Computed values

Formula, Space group, Functional, Volume [Å³/atom]
NaFeTiO4, #62, PBE+U, 11.4
GaAl6As5Sb2, #160, PET-OMat-S (machine-learned potential), 25.4